Crystal & Case & Method & Remark & Binding energy (positive if bound) relative to 4 separate atoms of interstitial H 6.8 Å into the Si (Fermi level at the VBM of Si0.5Ge0.5) [eV] & Binding energy (positive if bound) relative to 4 separate atoms of interstitial H 6.8 Å into the Si (Fermi level at mid-gap of Si0.5Ge0.5) [eV] & Binding energy (positive if bound) relative to 4 separate atoms of interstitial H 6.8 Å into the Si (Fermi level at the CBM of Si0.5Ge0.5) [eV] \\
\hline
a Si vacancy with added 4 H near the interface of pseudomorphic Si0.5Ge0.5 on Si(001) & 3.4 Å into the Si from interface 1 & r2SCAN & one site in one model; not checked against measurements & 9.07 & 8.55 & 7.30 \\